- S diffusion along the coincidence interface of Cu(111) with Ta-terminated WC-type TaN(0001), matched at 4:3 surface cells, rotated by 30°, TaN strained by -0.6% and -0.6%: DFT-r2SCAN (remark: this method missed its lab check; an idealized interface; may depend on the cell's width) E_m(S_Cu–V_Cu) along [-101] 0.72 eV, E_m(S_Cu–V_Cu) along [1-21] 0.72 eV